First-principles data

compound & symmetry & case & theory & remark & formation energy [eV per atom] & observed \\
\hline
BaTiF6 & R-3 & - & PBEsol & doubtful: it includes the strain energy of another functional's geometry & -3.65 & - \\
BAlN2 & P-4m2 & - & PBEsol & - & -1.10 & - \\
hexagonal zinc sulfide & - & started as wurtzite & PBEsol & doubtful: it includes the strain energy of another functional's geometry & -0.81 & ZnS (zinc blende, F-43m): formation enthalpy -49.2 kcal/mol, or -1.07 eV/atom (298 K) \\
LaCN & C2/m & - & MACE-MPA-0 (machine-learned potential) & - & -0.58 & - \\